With rev-vdW-DF2, we obtain for a parallel bilayer of WSi2N4 on MoSi2N4 in AbBcBbA CaAbAaC stacking (bottom-up stacking notation, uppercase anions, strained into a commensurate 1×1 cell) (remark: not checked against measurements; sensitive to the choice of valence shells) an energy relative to AbBcBbA BcCaCcB stacking of -0.06 meV per unit cell and an interlayer spacing between the facing atomic planes of 2.996 Å. With r2SCAN+rVV10, we obtain for the etch step (*Ge)(*Si)SiCl2 + HCl(g) → (*Si)SiCl3 + *GeH (HCl breaking the Si-Ge back bond; once the site has reacted with 1 Cl2) on Si0.5Ge0.5(100) 2×1 with a single Cl bonded to each dimer atom (periodic surface cell, 1.22 nm² in area) (remark: includes the strain of a crowded layer; one random arrangement of the alloy; other bonds change too) a length of the new Si-Cl bond in the product of 2.05 Å and a length of the new Ge-H bond in the product of 1.75 Å.